Simulation summary

At the DFT-HSE06 level, tetragonal Ag2 In1 Mg2 (space group P4/mbm, #127) shows a calculated VBM–CBM gap of 0.00 eV. At the DFT-PBEsol level, the (11-20) facet of hexagonal C2 Ta1 W1 (space group P-6m2, #187) (5.9 Å thin film) shows a surface energy of 3.50 J m⁻².